Calculated properties

We ran r2SCAN on a (001) slab of Sc₅Rh₆Ga (space group Immm) (20.0 Å film) and found that its computed electronic band gap is 0.0 eV. We ran r2SCAN+rVV10 on AuCoS₂ (space group P2/c) (remark: doubtful: the gap is so narrow that the bands may be crossed or inverted) and found that its computed electronic band gap is 0.1 eV. When a (110) slab of Co₄Zn (space group I4/m) (11.8 Å film) is calculated with HISS, the computed electronic band gap is 0.0 eV. When Ca₄Mg₄SiGe₃ (space group I4mm) is calculated with GW (G₀W₀@HSE06), the computed electronic band gap is 0.6 eV. We ran HSE06 on a (110) film of Sc2PdCu2 (about 12 Å thick (on the ordered crystal's own axes), with Ag for the outermost Cu) and found that its computed electronic band gap is 0.0 eV. We ran mBEEF on a (110) slab of TaIr (space group P4/mmm) (4.0 Å film) and found that its computed electronic band gap is 0.0 eV. We ran HSE06 on a (110) surface slab of IrIn₂ (about 9 Å thick, with Sn for the outermost In) and found that its computed electronic band gap is 0.0 eV. We ran HISS on the (100) surface of Fe8Pt (space group I4/mmm) (12.8 Å film) and found that its computed electronic band gap is 0.0 eV.